{"formula": "ordered ZrGe₀.₅Si₀.₅O₄", "sg": "P4̄m2", "case": "Sb replacing Zr (Sb_Zr), 1 in 4", "xc": "PBE", "remark": "doubtful: it includes the strain energy of another functional's geometry", "substitution energy [eV]": 7.59}
{"formula": "Se", "sg": "P3₁21", "case": "Bi at a substitutional site (Bi_Se), under -2.25% of biaxial strain in the (0001) plane, 1 in 27", "xc": "PET-OMat-S+D3(BJ) (machine-learned potential)", "substitution energy [eV]": -0.07}
{"formula": "InGaP2", "sg": "Pmn21", "case": "Sn substituting for Ga, under -2.25% of biaxial strain in the (001) plane, 1 in 8", "xc": "SevenNet-l3i5 (machine-learned potential)", "substitution energy [eV]": 0.85}
{"formula": "Ru₂Pt", "sg": "R32", "case": "Cu replacing Ru (Cu_Ru) (next to 6 Pt and 6 Ru), 1 in 16", "xc": "MACE-MPA-0 (machine-learned potential)", "substitution energy [eV]": 0.57}
{"formula": "ordered Si₀.₇₅Ge₀.₂₅C", "sg": "P4̄3m", "case": "Li replacing Ge (Li_Ge), 1 in 4", "xc": "r²SCAN+rVV10", "remark": "doubtful: it includes the strain energy of another functional's geometry", "substitution energy [eV]": 4.06}
{"formula": "cubic BAs", "sg": "F4̄3m", "case": "Sn replacing As (Sn_As), 1 in 27", "xc": "r2SCAN", "substitution energy [eV]": 2.51}
{"formula": "MnTaSe₂Te₂", "sg": "P6̄m2", "case": "Pb replacing Mn (Pb_Mn), 1 in 4", "xc": "rVV10", "remark": "not the ground state", "substitution energy [eV]": 1.79}
{"formula": "ordered NaTa₀.₅Nb₀.₅O₃", "sg": "R3", "case": "N replacing O (N_O) (site 1 of 2), 1 in 18", "xc": "MACE-MPA-0 (machine-learned potential)", "substitution energy [eV]": 4.55}
{"formula": "zinc-blende SiGe", "sg": "F-43m", "case": "Sb substituting for Si, 1 in 16", "xc": "PBEsol", "substitution energy [eV]": 0.84}
{"formula": "HgS", "sg": "P63mc", "case": "F substituting for S (site 1 of 3), 1 in 18", "xc": "PBE", "remark": "doubtful: it includes the strain energy of another functional's geometry", "substitution energy [eV]": -1.41}
{"formula": "CaB6", "sg": "Pm-3m", "case": "Hf substituting for Ca, 1 in 8", "xc": "MACE-MPA-0 (machine-learned potential)", "substitution energy [eV]": 2.66}
{"formula": "CaMgHf₂P₄", "sg": "P4/mmm", "case": "Au replacing Mg (Au_Mg), 1 in 8", "xc": "PET-MAD-S 1.6 (machine-learned potential)", "substitution energy [eV]": 2.52}
{"formula": "Ta₂TiMoC₂", "sg": "P3m1", "case": "W replacing Ti (W_Ti), 1 in 4", "xc": "r2SCAN", "substitution energy [eV]": 0.64}
{"formula": "HfCo₂", "sg": "Fd3̄m", "case": "Fe replacing Co (Fe_Co), 1 in 16", "xc": "r2SCAN", "remark": "doubtful: it includes the strain energy of another functional's geometry", "substitution energy [eV]": 0.04}
{"formula": "ceria (CeO₂)", "case": "Cl replacing O (Cl_O), 1 in 16", "xc": "PBE", "substitution energy [eV]": 3.79}
{"formula": "Ga₂AlAs₂Sb", "sg": "Pmn2₁", "case": "Ge replacing Sb (Ge_Sb), 1 in 4", "xc": "PBE+D3(BJ)", "remark": "doubtful: it includes the strain energy of another functional's geometry", "substitution energy [eV]": 0.53}
{"formula": "β-Si₃N₄", "case": "Ga replacing Si (Ga_Si), 1 in 12", "xc": "PBEsol", "substitution energy [eV]": 3.55}
{"formula": "GeBi2Te4", "sg": "R-3m", "case": "Sb substituting for Te (3-fold site), 1 in 16", "xc": "rev-vdW-DF2", "substitution energy [eV]": 0.71}
{"formula": "SnSi2O6", "sg": "C2", "case": "N substituting for O (site 2 of 3), 1 in 24", "xc": "revPBE", "remark": "doubtful: it includes the strain energy of another functional's geometry", "substitution energy [eV]": 4.91}
{"formula": "inverse spinel Mg2SnO4", "sg": "Imma", "case": "Al substituting for Sn, 1 in 4", "xc": "PET-OMat-S (machine-learned potential)", "substitution energy [eV]": -1.39}
{"formula": "ordered In₀.₄Ga₀.₄Al₀.₂P", "sg": "Cm", "case": "Ti replacing In (Ti_In) (site 1 of 2), 1 in 6", "xc": "SevenNet-0 (machine-learned potential)", "substitution energy [eV]": -1.00}
{"formula": "Si₄C₃Ge", "sg": "Pm", "case": "Ga replacing Si (Ga_Si) (next to 4 C), 1 in 16", "xc": "PBE", "remark": "doubtful: it includes the strain energy of another functional's geometry", "substitution energy [eV]": -0.69}
{"formula": "TiTaAl₂", "sg": "Cmmm", "case": "Zr replacing Ta (Zr_Ta), 1 in 9", "xc": "PBEsol", "substitution energy [eV]": -0.25}
{"formula": "rhombohedral Sb", "sg": "R-3m", "case": "Pb substituting for Sb, 1 in 32", "xc": "PBEsol", "remark": "doubtful", "substitution energy [eV]": 0.04}
{"formula": "MoSeTe", "sg": "P-3m1", "case": "P substituting for Te, under +1.2% of biaxial strain in the (0001) plane (on the ordered crystal's own axes), 1 in 8", "xc": "MACE-MPA-0 (machine-learned potential)", "remark": "doubtful: it includes the strain energy of another functional's geometry", "substitution energy [eV]": 0.49}
{"formula": "orthorhombic CaH₂", "case": "Cu replacing Ca (Cu_Ca), 1 in 8", "xc": "MACE-MPA-0 (machine-learned potential)", "substitution energy [eV]": 2.87}
{"formula": "BiSbTe₃", "sg": "R3m", "case": "Ge replacing Sb (Ge_Sb), 1 in 7", "xc": "PBE+D3(BJ)", "substitution energy [eV]": 0.32}
{"formula": "HfTi₂N₃", "sg": "I4/mmm", "case": "vanadium replacing Hf, 1 in 5", "xc": "MACE-MPA-0 (machine-learned potential)", "substitution energy [eV]": 1.50}
{"formula": "GeSi₂", "sg": "P3̄m1", "case": "P replacing Ge (P_Ge), under +1% of biaxial strain in the (0001) plane ({111} on the underlying cubic axes), 1 in 8", "xc": "PBEsol", "substitution energy [eV]": 0.33}
{"formula": "Sr₃CrN₃", "sg": "P6₃/m", "case": "In replacing Cr (In_Cr), 1 in 4", "xc": "SevenNet-0 (machine-learned potential)", "substitution energy [eV]": 2.67}
{"formula": "Mg2Hg2TeSe3", "sg": "R3m", "case": "P substituting for Se (site 2 of 3), 1 in 12", "xc": "PBEsol", "substitution energy [eV]": 1.55}
{"formula": "Mo₃InTe₃", "sg": "P6₃/m", "case": "Zn replacing In (Zn_In), 1 in 4", "xc": "revPBE", "remark": "doubtful: it includes the strain energy of another functional's geometry", "substitution energy [eV]": 0.83}